Simulation summary

Within DFT (r2SCAN), tetragonal Ni2LaSi3 (space group I4/mmm, #139) is found to have a stiffness matrix element C11 of 222 GPa, a stiffness matrix element C12 of 42.4 GPa, a stiffness matrix element C13 of 94.1 GPa, a stiffness matrix element C33 of 197 GPa, a stiffness matrix element C44 of 83.4 GPa and a stiffness matrix element C66 of 53.3 GPa.

Within DFT (r2SCAN), tetragonal SnPt3Sr2Ge4 (space group P-4m2, #115) is found to have a Sr 4d partial density of states at the Fermi level per eV per Sr atom of 0.30, a Pt 5d partial density of states at the Fermi level per eV per Pt atom of 0.25, a Sn 5s partial density of states at the Fermi level per eV per Sn atom of 0.092, a Sn 5p partial density of states at the Fermi level per eV per Sn atom of 0.16, a Ge 4s partial density of states at the Fermi level per eV per Ge atom of 0.073 and a Ge 4p partial density of states at the Fermi level per eV per Ge atom of 0.35.

The 99Ru Mössbauer spectrum of V2Ru3Pt3 (space group Pmmm) was studied in DFT (r2SCAN), where its mean IS (vs. metallic Ru) equals -0.12 mm/s.

orthorhombic BiPtBaSb (space group Cmcm, #63) was studied in r²SCAN+rVV10, where its unscreened Drude plasma frequency ħω_p equals 3.67 eV, its lowest unscreened intraband plasma energy over electric-field directions equals 2.22 eV, its first (lowest) plasmon energy equals 11.06 eV, its total solar absorptance of an opaque surface equals 47 %, its light transmittance τv of a 10 nm layer equals 30 % and its width of the hyperbolic region equals 0.19 eV.

Fe2CuAl2 (space group R-3m) was studied in DFT (r2SCAN), where its plasma energy ħω_p equals 3.29 eV, its rms electron group velocity at EF equals 3.80 ×10⁵ m/s, its figure of merit ρ0λ equals 19.2 ×10⁻¹⁶ Ω m², its minimum plasma energy ħω_p equals 1.97 eV, its largest principal plasma frequency equals 3.78 eV and its electrical resistivity times electron mean free path (ρ·λ) for transport along the best axis equals 15.1 ×10⁻¹⁶ Ω m².

orthorhombic Ir4CrV3 (space group Cmmm, #65) was studied in DFT (r2SCAN), where its V 3d partial density of states at the Fermi level per eV per V atom equals 0.97, its Cr 3d partial density of states at the Fermi level per eV per Cr atom equals 0.85 and its Ir 5d partial density of states at the Fermi level per eV per Ir atom equals 0.35.

Within DFT (r2SCAN), Ce3Nd4SmN8 (space group R-3m) is found to have a Ce 5d partial density of states at the Fermi level per eV per Ce atom of 0.20, a Ce 4f partial density of states at the Fermi level per eV per Ce atom of 1.78, a Nd 5d partial density of states at the Fermi level per eV per Nd atom of 0.31, a Sm 5d partial density of states at the Fermi level per eV per Sm atom of 0.17 and a N 2p partial density of states at the Fermi level per eV per N atom of 0.043.

tetragonal RhNi4Ca2Ge3 (space group P-4m2, #115) was studied in DFT (r2SCAN), where its plasma energy ħω_p equals 4.15 eV, its rms electron group velocity at EF equals 3.67 ×10⁵ m/s, its figure of merit ρ0λ equals 11.4 ×10⁻¹⁶ Ω m², its minimum plasma energy ħω_p equals 2.38 eV, its largest principal plasma frequency equals 4.80 eV and its electrical resistivity times electron mean free path (ρ·λ) for transport along the best axis equals 8.79 ×10⁻¹⁶ Ω m².

triclinic C8H8BrN3O2S (space group P-1, #2) was studied in r²SCAN+rVV10, where its electron effective mass along a direction 26° from [100] equals 5.2 mₑ, its electron effective mass along an axis tilted 20 degrees from [111] equals 9.4 mₑ and its electron effective mass along an axis tilted 21 degrees from [11−1] equals 17 mₑ.

Within r²SCAN+rVV10, Tl4BiCl7 (space group C2/m) is found to have a hole effective mass along b of 0.92 mₑ, an effective mass of holes at 12° to the ab-plane normal of 1.8 mₑ and a valence-band hole effective mass at an angle of 12° to a of 4.0 mₑ.

Within r²SCAN+rVV10, ScInSnCl6 (space group P312) is found to have an in-plane (ab) electron effective mass of 11 mₑ and an electron effective mass along the c axis of 3.2 mₑ.

orthorhombic Pt3GeBi2 (space group Cmcm, #63) was studied in DFT (r2SCAN), where its color coordinate L* equals 84, its redness (a*) equals 0.00, its CIE b* equals 6 and its CIELAB chroma C* equals 6.